- ternary skutterudite Ge3Ir2S3, F substitutional on S (F_S), site 18f at 0.03 0.19 0.83: HSE06 hybrid DFT (+1/−1) CTL above the VBM 0.99 eV, (+1/−1) CTL below the CBM 0.60 eV
- K2SeBr6 (potassium hexabromoselenate) (P4/mnc), O substitutional on Br (O_Br), site 4e at 0 0 0.24: DD-RSH-CAM (+1/−1) CTL above the VBM 1.25 eV, (+1/−1) CTL below the CBM 1.96 eV
- SrZn2As2 (P-3m1), interstitial Zn: HSE06 hybrid DFT (+2/+1) CTL above the VBM 0.45 eV, (+2/+1) CTL below the CBM 0.70 eV, (+1/0) CTL above the VBM 0.81 eV, (+1/0) CTL below the CBM 0.33 eV
- NaW2O5(AsO4) (P2_12_12_1), missing As atom (v_As): HSE06 hybrid DFT (+1/0) CTL above the VBM 1.09 eV, (+1/0) CTL below the CBM 2.13 eV, (0/−1) CTL above the VBM 1.70 eV, (0/−1) CTL below the CBM 1.52 eV
- ordered In0.75Al0.25Sb (P-43m), missing In atom (v_In): HSE06 hybrid DFT (+3/+1) CTL above the VBM 0.08 eV, (+3/+1) CTL below the CBM 0.75 eV, (+1/−2) CTL above the VBM 0.48 eV, (+1/−2) CTL below the CBM 0.36 eV, (−2/−3) CTL above the VBM 0.56 eV, (−2/−3) CTL below the CBM 0.28 eV
- amorphous HfO2, Pd on Hf's site, mean over sites: HSE06 hybrid DFT (remark: this method failed its lab check; a learned potential made the glass) (−1/−2) CTL above the VBM 1.93 eV, (−1/−2) CTL below the CBM 3.69 eV, (−2/−3) CTL above the VBM 3.47 eV, (−2/−3) CTL below the CBM 2.15 eV, (−3/−4) CTL above the VBM 3.80 eV, (−3/−4) CTL below the CBM 1.81 eV
- high-temperature barium metasilicate, N substitutional on O (N_O), site 4a at 0.18 0.28 0.54: r²SCAN with HSE06 band edges (+1/0) CTL above the VBM 0.88 eV
- Sr2MgH6 (P-3m1), Mg self-interstitial (Mg_i): r²SCAN with HSE06 band edges (remark: further charges may be stable) (+2/+1) CTL above the VBM 3.62 eV, (+2/+1) CTL below the CBM 0.10 eV, (+1/0) CTL above the VBM 3.70 eV, (+1/0) CTL below the CBM 0.02 eV
- BaPd(PO4)2 (C2/m), missing O atom (v_O), site 4i at 0.32 0 0.88: HSE06 hybrid DFT (remark: further charges may be stable) (+1/0) CTL above the VBM 1.73 eV, (+1/0) CTL below the CBM 0.88 eV
- ordered BeSn0.5Si0.5As2 (I-4), Cr substitutional on Sn (Cr_Sn): HSE06 hybrid DFT (0/−1) CTL above the VBM 0.46 eV, (0/−1) CTL below the CBM 0.85 eV, (−1/−2) CTL above the VBM 1.16 eV, (−1/−2) CTL below the CBM 0.16 eV
- LaMg3Bi3 (R-3), missing Bi atom (v_Bi): DD-RSH-CAM (remark: further charges may be stable) (+1/0) CTL above the VBM 0.73 eV, (+1/0) CTL below the CBM 0.20 eV
- petedunnite (CaZnSi2O6) (C2/c), missing Si atom (v_Si): HSE06 hybrid DFT (+2/+1) CTL above the VBM 0.49 eV
- antiperovskite Sr3BiN, N self-interstitial (N_i): DD-RSH-CAM (+1/0) CTL above the VBM 0.71 eV, (+1/0) CTL below the CBM 0.25 eV, (0/−1) CTL above the VBM 0.88 eV, (0/−1) CTL below the CBM 0.08 eV
- AgCuZnSnTe4 (I-4), Cr substitutional on Sn (Cr_Sn): HSE06 hybrid DFT (0/−1) CTL above the VBM 0.16 eV, (0/−1) CTL below the CBM 0.28 eV
- AgScSe2 (P-3m1), F substitutional on Se (F_Se): HSE06 hybrid DFT (+1/−1) CTL above the VBM 1.34 eV, (+1/−1) CTL below the CBM 0.18 eV
- Cu2TiSe3 (C2/m), Cu self-interstitial (Cu_i): DD-RSH-CAM (+1/0) CTL above the VBM 0.51 eV, (+1/0) CTL below the CBM 0.42 eV